Crystal & Symmetry & Functional & Nearest neighbours (Si–Si) [Å] & Nearest neighbours (Mo–Si) [Å] & Nearest neighbours (U–Si) [Å] \\
\hline
monoclinic U2Mo3Si4 & P2_1/c & r2SCAN meta-GGA & 2.51 & 2.53 & 2.82 \\